DFT results

Sr2CaPt (Cmcm) / r2SCAN+rVV10 / C44 8.7 GPa / C55 16.6 GPa / C66 13.3 GPa
calcium titanium oxide CaTiO3 (Imma, #74) / r²SCAN / C11 342 GPa / C12 89.8 GPa / C13 126 GPa / C22 348 GPa / C23 113 GPa / C33 389 GPa